DFT results

According to transition-state theory on optB88-vdW//r²SCAN+rVV10, the reaction PH2(tBu) → PH(tBu)* + H* (opening one of the surface's Si-O bonds; PH2(tBu) = (tert-butyl)phosphine) on dried a-SiO2 with strained, exposed Si sites and 1.4 free OH/nm² (1.45 nm² surface unit cell, gas-phase pressure of 10 Pa) (remark: r2SCAN+rVV10 missed its lab check on sticking probabilities; one patch of a glass that a learned potential made; the slab has a lower form; with estimated vibrations) has a log10 of the rate constant from the adsorbed state in s⁻¹ at 250 °C of 0.7.
At the ωB97X-D3(BJ) level, gaseous TaCl4(NHtBu)⁻ (doublet, anion of: (tert-butylamido)tetrachlorotantalum) shows a net atomic charge of tantalum in the Hirshfeld scheme of 0.46 e, a least positive Hirshfeld partial charge among the chlorine atoms of -0.35 e, a most positive Hirshfeld charge on a single Cl atom of -0.27 e, a Hirshfeld charge on the tert-butylamido ligand of -0.26 e, a Hirshfeld atomic spin population of tantalum of 0.79 and a lowest Hirshfeld atomic spin density among the Cl atoms of 0.01.
According to LAK on r²SCAN+rVV10 geometries, 2H-WS2 (P63/mmc) with N on 2.08% of the S sites (7.7×10²⁰ cm⁻³) (bulk layered crystal, periodic array of neutral dopants, at the undoped r2SCAN+rVV10 lattice, no spin-orbit coupling) (remark: not checked against measurements) has a valence band maximum minus Fermi energy for the pristine crystal with an equal number of holes in the rigid-band picture of 0.437 eV and a DOS(EF) of the pristine host under equivalent rigid-band hole doping of 3e+21 per eV per cm³.
At the r2SCAN level, 4H-SiC (space group P6₃mc) in which B replaces 6.25% of the Si atoms (3.0×10²¹ cm⁻³) (ordered array of neutral impurities on hexagonal (h) sites, 4 nearest-neighbor C, pure host's r2SCAN lattice, local symmetry 3m, spin-orbit coupling neglected) (remark: not checked against measurements; another form is close in energy, and other methods may prefer it) shows a scattering potential of the dopant for valence band holes (product of cell volume and r.m.s. matrix element, wave vector change 1.18 Å⁻¹, 0.60 eV from the band edge) of 35 eV Å³.
At the r²SCAN-D4//ωB97X-D3(BJ) level, the gas-phase ion-pair formation e⁻ + WOCl2 → WCl2⁺ + O⁻ + e⁻ (remark: not checked against measurements; a ground state's spin is unsure) shows a reaction threshold energy from thermochemistry at 0 K of 14.26 eV.
At the r²SCAN+rVV10 level, the ligand transfer F* + AlCl(CH3)2 → Cl* + AlF(CH3)2, which hands Cl to a top Al atom (originally bonded to 4 F and 2 O) on non-crystalline AlOF (in-plane supercell area: 1.39 nm2) (remark: one site of one small amorphous model; the starting site has a lower form) shows a difference in zero-point energy between the transition state and the adsorbed state (TS minus adsorbed) of -0.02 eV, a zero-point energy correction to the transition-state energy, relative to the separated reactants of 0.04 eV, a zero-point vibrational energy correction to the adsorption energy before reaction of 0.05 eV and a ZPE correction to the reaction energy (separated reactants → separated products) of 0.00 eV.
According to PBE0-D3(BJ)//ωB97X-D3(BJ), the gas-phase dissociative ionization e⁻ + SF3Cl → SF2Cl⁺ + F + 2 e⁻ (remark: not checked against measurements) has a reaction threshold energy from thermochemistry at 0 K of 11.82 eV.
According to scalar-relativistic r²SCAN, an isolated pair of neutral I and Pt atoms (lowest electronic state found, positive if the Pt end is positive) has a dipole at 0.9 Å internuclear separation of 5.66 D, a dipole at 1 Å internuclear separation of -1.95 D, a dipole at 1.1 Å internuclear separation of -1.73 D, a dipole at 1.2 Å internuclear separation of -0.73 D, a dipole at 1.3 Å internuclear separation of -0.20 D and a dipole at 1.4 Å internuclear separation of 0.35 D.
According to HSE06 on r²SCAN geometries, a Ga atom (bonded to 4 O; 2.95 Å from the defect) at an O vacancy holding one H (charge +1; as H on metal; the missing O was bonded to 3 Ga; nearest metals Ga at 1.8 Å, Ga at 2.3 Å, Ga at 2.8 Å, Ga at 3.0 Å and Ga at 3.1 Å) in amorphous 1:4:1 indium-gallium-zinc oxide (remark: such values missed their lab check; a learned potential made the glass) has a nuclear quadrupole coupling constant C_Q of ⁷¹Ga of 23.8 MHz.
At the RPBE//r²SCAN+rVV10 level, the removal of one surface atom as CuH(g) on H-covered Cu(110) at a coverage of 1.4 H atoms/nm², starting from the clean surface (in-plane supercell area: 0.72 nm2) (remark: not checked against measurements; an upper bound) shows a removal energy at the easiest site found, with any ligands taken from the surface of 2.75 eV.
At the rev-vdW-DF2 level, the CH3CH(CH3)NCH/Ni(111) adsorption system (remark: this method missed its lab check) shows a formation energy relative to CH4(g), NH3(g) and H2(g) of 2.76 eV.
At the CCSD(T)//ωB97X-D3(BJ) level, the splitting of a free RhBr2 molecule into neutral RhBr and Br fragments (remark: not checked against measurements) shows a D_0 of 2.57 eV.